Computed values

compound  symmetry  system  theory  result
rhombohedral BaSrAsI  R3m  with the lattice vectors of BaSrSbI  HSE06  mean distance to the nearest neighbour 3.381 Å; mean distance from the As site to its 6 nearest neighbours 3.276 Å
CsCaAt3  P63/mmc  -  PBEsol  calculated smallest direct gap 2.605 eV
triclinic Na<sub>2</sub>CdZn<sub>3</sub>AlGaSe<sub>8</sub>  P1  with the lattice vectors of Na<sub>2</sub>CdZn<sub>3</sub>AlGaS<sub>8</sub>  PBEsol  static permittivity 10
tetragonal FrNa<sub>2</sub>AsSe<sub>4</sub>  I-42m  with the lattice vectors of FrNa<sub>2</sub>AsS<sub>4</sub>  r2SCAN  mean electronic relative permittivity 4.460; long-wavelength refractive index (mean over directions) 2.112